1. Ba4ZrAs4 (P42/nmc, No. 137): r2SCAN+rVV10 modulus of elasticity in shear 16.6 GPa, elastic modulus 43.8 GPa, Poisson's ratio σ 0.32, ρ 4.93 g/cm3, bulk modulus 39.7 GPa, Ranganathan–Ostoja-Starzewski anisotropy index 0.50
2. MgCl2·12H2O (P21/c): r2SCAN+rVV10 dNN(O–H) 0.97 angstrom, dNN(Mg–O) 2.05 angstrom, dNN(H–Cl) 2.12 angstrom
3. Ni2RuInC (P4/mmm, No. 123), 99Ru Mössbauer parameters: DFT (r2SCAN) Ru isomer shift relative to Ru metal -0.51 mm/s, electric quadrupole interaction parameter eQV_zz for ruthenium -0.55 mm/s, principal component of the electric field gradient at the ruthenium site -7.13 ×10²¹ V/m², EFG asymmetry parameter η at the Ru site 0.00
4. CePd2Ga3 (P6/mmm): DFT (r2SCAN) net magnetic moment μ 0.00 μB per atom